DFT results

crystal & space group & case & theory & remark & result \\
\hline
tetragonal MgZr$_2$Ir$_3$(110) & P4/mmm & 9.3 Å film & DFT-LDA & - & work function Φ 4.18 eV \\
trigonal Ba$_2$Ca$_7$ & P-31m & Hf atom occupying a Ca lattice site (next to 6 Ba and 6 Ca), 14.3% Hf & WC & - & mean density of states in a window of roughly ±0.4 eV centred on E$_F$ 1.421 states/eV per atom \\
CrB-type scandium monosilicide & - & Ir atom occupying a Si lattice site, 1 in 14 & MS1 & - & mean density of states in a window of roughly ±0.4 eV centred on E$_F$ 0.537 states/eV per atom \\
tetragonal ordered Sn$_{0.5}$Ge$_{0.25}$Si$_{0.25}$(110) & I-42d & 6.4 Å film, hydrogen-capped & HISS & - & calculated E$_{gap}$ 2.10 eV \\
In3AlO6 & P-6m2 & (11-20) surface, 6.8 Å film & HSE06 hybrid DFT & - & calculated E$_{gap}$ 2.60 eV \\
monoclinic Cd$_4$Zn$_3$SeS$_6$ & C2 & close pair & HISS & doubtful: it includes the strain energy of another functional's geometry & pair association energy (negative favors association) -0.015 eV \\
monoclinic ordered GaAs$_{0.125}$Sb$_{0.875}$ & P2 & neutral vacant Sb site (site 1 of 3), 32-atom cell, from the pure elements & PET-OMAD-S+D3(BJ) (machine-learned potential) & - & defect formation energy 2.47 eV \\
HfSnPtSe$_6$ & - & Sb atom occupying a Sn lattice site in a sheet, 1 in 4 & DFT (PBEsol) & - & work function Φ 5.30 eV \\
monoclinic Ca$_2$NbN$_3$ & C2/c & - & DFT (PBEsol) & - & directional harmonic mean hole mass ⟨1/m$_h$*⟩⁻¹ 0.557 m_e; Hill-averaged shear modulus G$_H$ 51.89 GPa; E$_{Hill}$ 136.7 GPa; ν$_H$ 0.317; polycrystalline longitudinal sound velocity 7.013 km/s \\
hexagonal La$_5$CuBi$_3$ & P6$_3$/mcm & Pd atom occupying a Cu lattice site, 1 in 4 & BLYP & doubtful: it includes the strain energy of another functional's geometry & ΔE$_{sub}$ -1.50 eV \\
orthorhombic Cu$_4$In$_3$Sn & Pmm2 & - & AM05 & - & mean density of states in a window of roughly ±0.4 eV centred on E$_F$ 0.315 states/eV per atom \\
tetragonal Sc$_4$CoCu$_3$(110) & P4/mmm & 11.2 Å film & HISS & doubtful & work function Φ 3.62 eV \\
orthorhombic Y$_2$Ni$_4$ZnAs$_3$ & C222 & Co atom occupying a Ni lattice site (site 2 of 3), 1 in 12 & r²SCAN+rVV10 & - & mean density of states in a window of roughly ±0.4 eV centred on E$_F$ 0.501 states/eV per atom; electron spin polarization in an energy window around E$_F$ -10.77 %; maximum atom-resolved spin moment 1.429 μB \\
tetragonal Li$_4$OBr$_2$(100) & I4/mmm & 9.7 Å film & r²SCAN+D3(BJ)-ATM & - & surface formation energy 0.53 J m⁻² \\
YSc4AlN6 & Cm & neutral N vacancy (next to 2 Al and 4 Sc), 24-atom cell, from the pure elements & HSE06 hybrid DFT & doubtful: it includes the strain energy of another functional's geometry & defect formation energy 3.56 eV \\
Pu3Ga & Pm-3m & - & DFT (PBEsol) & not the ground state & mean density of states in a window of roughly ±0.2 eV centred on E$_F$ 3.125 states/eV per atom; mean magnitude of the group velocity on the Fermi surface 1.172 10⁵ m/s; electron spin polarization in an energy window around E$_F$ 73.70 %; maximum atom-resolved spin moment 4.986 μB \\